DFT results

According to r²SCAN, calcite-type aluminum orthoborate has an electronic part of the relative permittivity at the r²SCAN level of 3.04.
According to r²SCAN, wurtzstannite copper zinc silicon selenide has an electronic part of the relative permittivity at the r²SCAN level of 8.03.